We ran r2SCAN on CeY3N4 (Pm-3m) and found that its bulk modulus B0 is 152 GPa.
We ran r2SCAN+rVV10 on CsBa6ScRu4O18 (P3m1, no. 156) and found that its theoretical direct band gap is 0.49 eV.